Simulation summary

At the r2SCAN (our DFT code) level, oxygen on a monolayer of Fe on Ni(111) at +2% strain shows a O adsorption energy at 1/4 ML of -3.48 eV, a O adsorption energy from 1/4 to 1/2 ML of -2.47 eV, a O adsorption energy from 1/2 to 1 ML of -1.44 eV and a upright O vibration at 1/4 ML of 507 cm⁻¹.

At the PET-MAD (a learned potential) level, O diffusion via Sn(Si⁰ site)→Si²⁺→CH<sub>2</sub>(O site) in Si(001)/SiO<sub>2</sub> interface model A (entry 12, d(Si–Si) = 2.33 Å, ∠Si–O–Si = 138°) shows an energy change in the hop of 0.503 eV and a migration barrier of 3.04 eV.

According to PET-MAD (a learned potential), the Ru(10-12) GB with C_i at site 3 and C_Ru at the small-volume site has a segregation energy per defect of -0.68 eV, a boundary energy of -0.529 J/m² and an excess volume of 0.623 Å.

According to r2SCAN (VASP, four layers), chemisorbed O on 1 ML Co/Ir(111) strained by -3% has a O adsorption energy at 1/4 ML of -3.17 eV, a O adsorption energy from 1/4 to 1/2 ML of -2.48 eV and a O adsorption energy from 1/2 to 1 ML of -1.97 eV.

According to r2SCAN (our DFT code, relaxing), the Cu Σ11(113) grain boundary with Si at interstitial site 1 has a segregation energy per defect of 0.123 eV, a boundary energy of 0.547 J/m², an excess volume of 1.24 Å and a specific resistance of 0.395 fΩ m².

At the r2SCAN (VASP, relaxed) level, the In-on-Si defect in atomic layer 3 (site 2, next to 4 Si atoms) of the Si/amorphous Ti<sub>0.50</sub>Si<sub>0.50</sub> junction, sample 26 shows a segregation energy from the bulk of -1.32 eV, a shift of the electron barrier of 0.295 eV and a volume added by the dopant of 8.36 Å³.

At the BEEF-vdW (Quantum ESPRESSO) level, the O/Ru(1 ML)/Rh/Ru(0001) system shows a O adsorption energy at 1/4 ML of -2.92 eV, a O adsorption energy from 1/4 to 1/2 ML of -2.39 eV and a O adsorption energy from 1/2 to 1 ML of -1.81 eV.

According to r2SCAN (VASP, four layers), oxygen on a +4% strained osmium (0001) surface with a layer of iridium just beneath the top atomic layer has a O adsorption energy at 1/4 ML of -3.15 eV and a upright O vibration at 1/4 ML of 474 cm⁻¹.